Calculated properties

We ran r2SCAN on a neutral P monovacancy (site 1 of 3) in Ga8P3As5 [Cm, monoclinic] (32-atom cell, from the pure elements) and found that its E_form is 3.47 eV. When a neutral Ag vacancy (site 2 of 2) in Ag2GaAlO4 [I-4] (32-atom cell, from the pure elements) is calculated with PET-OMat-S (machine-learned potential), the E_form is 0.44 eV. We ran MACE-MPA-0+D3(BJ) (machine-learned potential) on a neutral Br self-interstitial in TlCdAsBr6 [P312, trigonal] (27-atom cell, from the pure elements) and found that its E_form is -0.17 eV. When a neutral C interstitial in VNbMo2O10 [P4mm] (28-atom cell, from the pure elements) is calculated with r2SCAN, the E_form is 4.06 eV. We ran MACE-MPA-0 (machine-learned potential) on a neutral O vacancy (site 1 of 3) in a sheet of As2O3 (20-atom cell, O-rich) and found that its E_form is 2.74 eV. We ran LDA on a neutral Co monovacancy (site 2 of 3) in Co5CuAl6 [Cmmm, orthorhombic] (36-atom cell, from the pure elements) (remark: doubtful: it includes the strain energy of another functional's geometry) and found that its E_form is 1.26 eV. We ran r2SCAN on a neutral C interstitial defect in Ta6NbMo [Cmmm, orthorhombic] (32-atom cell, from the pure elements) and found that its E_form is -1.29 eV. We ran SevenNet-0 (machine-learned potential) on a neutral O vacancy (site 3 of 4) in HfTiSi2O8 [P3] (36-atom cell, from the pure elements) and found that its E_form is 5.92 eV. When a neutral Ag monovacancy (site 1 of 5) in Ag5In3 [P3m1, trigonal] (32-atom cell, Ag-rich) is calculated with r2SCAN, the E_form is 0.53 eV. When a neutral B monovacancy in Ru2NiB2 [P4/mbm, tetragonal] (40-atom cell, from the pure elements) is calculated with LDA (remark: doubtful: it includes the strain energy of another functional's geometry), the E_form is 0.98 eV. We ran PBEsol on a neutral Si monovacancy (site 1 of 3) in Si9C [I-4, tetragonal] (30-atom cell, Si-rich) and found that its E_form is 3.01 eV. We ran PET-OMat-S (machine-learned potential) on a neutral Ni monovacancy (8-fold site) in Ni5Ge3 [P6_3/mcm, hexagonal] (32-atom cell, Ni-rich) and found that its E_form is 0.42 eV. When a neutral S vacancy (next to 2 Re and 1 V) in V2ReMoS8 [Pmm2] (24-atom cell, from the pure elements) is calculated with HSE06 (remark: doubtful: it includes the strain energy of another functional's geometry), the E_form is 2.91 eV. When a neutral Si-on-Ta antisite in HfTa2WSi2 [Fmm2] (36-atom cell, from the pure elements) is calculated with PBEsol, the E_form is 1.75 eV. We ran mBEEF on a neutral Au antisite on the Ag site in Au4AgCu2 [Pbam, orthorhombic] (28-atom cell, from the pure elements) (remark: doubtful: it includes the strain energy of another functional's geometry) and found that its E_form is -0.04 eV. We ran mBEEF on a neutral N interstitial in YScInN3 [P2/m] (24-atom cell, from the pure elements) (remark: doubtful: it includes the strain energy of another functional's geometry) and found that its E_form is 2.49 eV. When a neutral Fe monovacancy in Mn2FeGaC [P4/mmm, tetragonal] (30-atom cell, from the pure elements) is calculated with r2SCAN, the E_form is 0.92 eV. We ran PBEsol on a neutral Si monovacancy in YIrSi [Pnma, orthorhombic] (24-atom cell, from the pure elements) and found that its E_form is 3.11 eV. We ran r2SCAN on a neutral O monovacancy (site 2 of 8) in MgCd2Zn5O8 [Pm, monoclinic] (32-atom cell, from the pure elements) and found that its E_form is 4.31 eV. When a neutral Co monovacancy (next to 2 Al and 10 Co) in Co5Al [P-62m, hexagonal] (36-atom cell, Al-rich) is calculated with LDA (remark: doubtful: it includes the strain energy of another functional's geometry), the E_form is 2.14 eV. We ran HSE06 on a neutral S vacancy (site 1 of 3) in Zn6S3SeTe2 [Cm] (24-atom cell, from the pure elements) (remark: doubtful: it includes the strain energy of another functional's geometry) and found that its E_form is 3.65 eV. We ran HSE06 on a neutral Cu interstitial in K2ZnTe2 [C2/c] (30-atom cell, from the pure elements) (remark: doubtful: it includes the strain energy of another functional's geometry) and found that its E_form is 2.07 eV. We ran PBEsol on a neutral Ru-on-Ta antisite in Hf3TaRu2 [P4/mmm] (24-atom cell, from the pure elements) and found that its E_form is -0.74 eV. We ran MACE-MPA-0 (machine-learned potential) on a neutral Cu vacancy in Y3Cu2Ga9 [C2/m] (28-atom cell, from the pure elements) and found that its E_form is 0.56 eV. When a neutral C monovacancy (site 1 of 3) in a sheet of copper(II) tetracyanoborate (CuB2C8N8) (19-atom cell, from the pure elements) is calculated with HSE06, the E_form is 2.23 eV. We ran r²SCAN+SOC on a neutral N interstitial defect in Au2Ag7InSn2 [P3m1, trigonal] (48-atom cell, from the pure elements) (remark: doubtful: it includes the strain energy of another functional's geometry) and found that its E_form is 1.83 eV. We ran HSE06 on a neutral C monovacancy (site 3 of 3) in Zr8C3N5 [Cm, monoclinic] (48-atom cell, from the pure elements) (remark: doubtful: it includes the strain energy of another functional's geometry) and found that its E_form is 1.52 eV. When a neutral Se monovacancy (next to 3 Cu and 1 Hf) in Cu2HfSe3 [P2_1/m, monoclinic] (24-atom cell, from the pure elements) is calculated with vdW-DF-C09 (remark: doubtful: it includes the strain energy of another functional's geometry), the E_form is 3.11 eV. When a neutral Ge vacancy (site 2 of 8) in Ge8S3Se4Te [Cm] (48-atom cell, from the pure elements) is calculated with HSE06 (remark: doubtful: it includes the strain energy of another functional's geometry), the E_form is -0.06 eV. We ran PET-OMat-S+D3(BJ) (machine-learned potential) on a neutral Na vacancy in NaAu3ZrTe4 [P-43m] (36-atom cell, from the pure elements) and found that its E_form is 1.16 eV. We ran SevenNet-l3i5 (machine-learned potential) on a neutral Ru monovacancy in RuRhAl2 [Fm-3m, cubic] (32-atom cell, from the pure elements) and found that its E_form is 1.36 eV. When a neutral Co-on-C antisite in La2CoCuC [P4/mmm] (30-atom cell, from the pure elements) is calculated with r2SCAN, the E_form is 2.71 eV.